potassium copper antimonide K5CuSb2 in #166, (10-10)-oriented surface, 5.1 Å film | r2SCAN (remark: doubtful: the gap is so narrow that the bands may be crossed or inverted) | calculated lowest direct bandgap 0.027 eV
TiSi2C3 in Imm2, (010) surface, 9.6 Å film | HSE03 | calculated lowest direct bandgap 0.859 eV
InAl4P4As(11-20) surface in #160, 4.0 Å film | HISS | calculated lowest direct bandgap 3.238 eV
cesium rubidium platinum carbide CsRbPtC2 in #156, (11-20)-oriented surface, 5.5 Å film | LDA | calculated lowest direct bandgap 1.121 eV
lanthanum vanadium oxide LaVO4 in #88, (001)-oriented surface, 5.9 Å film | HSE06 | calculated lowest direct bandgap 5.011 eV
hafnium tin sulfide Hf4SnS10 in #12, nanosheet, 2 layers | HSE06+D3 | calculated lowest direct bandgap 2.212 eV
sodium lithium strontium phosphide Na2Li2SrP2 in #166, (11-20)-oriented surface, 6.6 Å film | HSE12s | calculated lowest direct bandgap 1.210 eV
copper molybdenum selenide Cu2MoSe4 in #121 | HSE06 | calculated lowest direct bandgap 1.813 eV | harmonic mean of the directional hole effective masses 0.656 m₀
ordered Cd0.4Zn0.6Se(11-20) surface in #160, 4.1 Å film | PBEsol | calculated lowest direct bandgap 2.159 eV
Ag2HgSiS3Te in Cm, (010) surface, 7.9 Å film | HSE06 | calculated lowest direct bandgap 2.354 eV
ordered MoS0.5Te1.5 in #12, nanosheet, 3 layers | HSE06 | calculated lowest direct bandgap 1.408 eV
RbH2OF in Pnma, (010) surface, 4.1 Å film | BLYP (remark: doubtful: the cells may differ in a second way, such as a distortion that only some of them made, so their differences needn't come from the stated change) | calculated lowest direct bandgap 4.699 eV
Ca2BN2F in #62 | PBEsol | calculated lowest direct bandgap 2.941 eV
scandium indium sulfide ScInS3 in #36, nanosheet, 1 layer | HSE06+D3 | calculated lowest direct bandgap 3.146 eV
ordered Sr0.8Ca0.2Te(110) surface in #139, 6.6 Å film | r2SCAN+D4 | calculated lowest direct bandgap 2.502 eV
double perovskite Ba2CaTeO6(110) surface, 11.8 Å film | r2SCAN+SOC | calculated lowest direct bandgap 3.059 eV